* Cs2TiBrICl4 (I4mm): PET-MAD-S 1.6+D3(BJ) (machine-learned potential) heat of formation -2.1 eV per atom
* AlScO3 (R32): SCAN (remark: doubtful: it includes the strain energy of another functional's geometry) heat of formation -3.6 eV per atom
* SnSiGe2 (Cm): PBEsol heat of formation 0.1 eV per atom
* Sn2ZnO3 (P21/m): r2SCAN+D3(BJ) heat of formation -1.3 eV per atom
* β-ZnP2 (P21/c): PBE heat of formation -0.3 eV per atom [experimental value: ZnP2 (phase not stated): formation enthalpy = -101.7 kJ/mol, or -0.3513 eV/atom (298 K, relative to white phosphorus)]
* TiNbSi4 (F222): PBEsol (remark: doubtful: it includes the strain energy of another functional's geometry) heat of formation -0.7 eV per atom
* Ca2Cd6SiGe (P4mm): PBE (remark: doubtful: it includes the strain energy of another functional's geometry) heat of formation -0.1 eV per atom
* Cd2SSe (R-3m): PBE heat of formation -0.5 eV per atom
* TiNiGe (Pnma): SevenNet-l3i5 (machine-learned potential) heat of formation -0.7 eV per atom
* eta-AuSn4 (Ccce): LDA (remark: doubtful: it includes the strain energy of another functional's geometry) heat of formation -0.1 eV per atom [experimental value: AuSn4 (phase not stated): formation enthalpy = -9.25 kcal/mol (298.15 K)]
* CaZn2Pd3 (P6/mmm): PBE heat of formation -0.6 eV per atom
* antifluorite K2O (Fm-3m): r2SCAN heat of formation -1.2 eV per atom [experimental value: formation enthalpy = -86.4 kcal/mol (anti-fluorite, 298 K)]
* PtTe (R-3m), sheet, 1-layer: r2SCAN+rVV10 heat of formation -0.2 eV per atom
* WMo3SeTe7 (P3m1): r2SCAN+rVV10 heat of formation -0.3 eV per atom
* manganese phosphorus triselenide (R-3): PET-OMat-S (machine-learned potential) (remark: not the ground state; doubtful: it includes the strain energy of another functional's geometry) heat of formation -0.3 eV per atom
* Ga3As2Bi (Cm): PBE heat of formation -0.2 eV per atom
* LaBiPb2 (P4/mmm): r2SCAN+SOC (remark: doubtful: it includes the strain energy of another functional's geometry) heat of formation -0.6 eV per atom
* GaAl5Sb4As2 (Pm): PBE heat of formation -0.2 eV per atom
* Ti2AgCu (P4mm): r2SCAN+SOC (remark: doubtful: it includes the strain energy of another functional's geometry) heat of formation -0.1 eV per atom
* Ruddlesden-Popper Ba2ZrO4 (I4/mmm): PBEsol heat of formation -3.2 eV per atom
* HfNi3 (P63/mmc): PBE heat of formation -0.5 eV per atom
* RuCo2 (C2/m): r2SCAN (remark: doubtful: it includes the strain energy of another functional's geometry) heat of formation 0.2 eV per atom
* bismuth oxytelluride (I4/mmm): PBE heat of formation -0.9 eV per atom
* Cs2AgVO4 (Cmc21): PBEsol heat of formation -1.9 eV per atom
* TaWS2Se2 (Pm): PBE (remark: doubtful: it includes the strain energy of another functional's geometry) heat of formation -0.8 eV per atom
* Ge2BiSbTe5 (Cm): LAK (remark: doubtful: it includes the strain energy of another functional's geometry) heat of formation 0.1 eV per atom
* TiNbO4 (I-4m2): WC heat of formation -2.9 eV per atom
* Ni4GeSi (Pmn21): PBE (remark: doubtful: it includes the strain energy of another functional's geometry) heat of formation -0.4 eV per atom
* iridium(III) selenide (Pbcn): PBE (remark: doubtful: it includes the strain energy of another functional's geometry) heat of formation -0.2 eV per atom
* LaYH6O6 (P-6): LDA heat of formation -2.3 eV per atom
* CsCl-type potassium chloride: PBEsol heat of formation -2.0 eV per atom [experimental value: KCl (Fm-3m): formation enthalpy = -436.5 kJ/mol (298 K)]
* Hf3ZrS5Se3 (Cm): r2SCAN+D3(BJ) heat of formation -1.8 eV per atom